Computed values

Compound & Symmetry & Case & Functional & Tensile surface stress averaged over directions [N/m] \\
\hline
1T-SiTe$_{2}$(01$\bar{1}$3) & - & outermost layer Te, subsurface Si & r²SCAN+rVV10 & -0.1 \\
PuSbTe & P4/nmm & (101) surface, ending in Te over Sb & r²SCAN+rVV10 & 1.1 \\
ZnSnBi2 & I-42d & (001) surface, ending in half a plane of Bi over ZnSn & r²SCAN+rVV10 & 0.6 \\
M-fergusonite NbLuO$_{4}$(010) & - & outermost layer 2 O, subsurface Lu & r²SCAN & 1.4 \\
ZnEuSi(10$\bar{1}$0) & P6$_{3}$/mmc & outermost layer a half layer of Eu, subsurface ZnSi & r²SCAN & -0.2 \\
Cd2OS & I-42d & (001) surface, ending in half a plane of Cd over OS & r²SCAN & -0.2 \\
MgCa$_{2}$Sb$_{2}$(010) & Cmc2$_{1}$ & outermost layer Ca, subsurface Sb & r²SCAN+rVV10 & -0.3 \\
ReGdB$_{4}$(010) & Pbam & outermost layer B, subsurface B and Gd & r²SCAN & 1.0 \\
antifluorite Mg2Ge & Fm-3m & (110) surface, ending in half a plane of Mg2Ge over Mg2Ge & r²SCAN & 0.4 \\
LaNi2Ge2 & I4/mmm & (101) surface, ending in Ge over Ni & r²SCAN & 2.0 \\
Ni$_{2}$LaSi$_{2}$(101) & I4/mmm & outermost layer Si, subsurface Ni & r²SCAN & 1.5 \\
FeCr2Te4 & C2/m & (20-1) surface, ending in Te over Cr & r²SCAN & 0.7 \\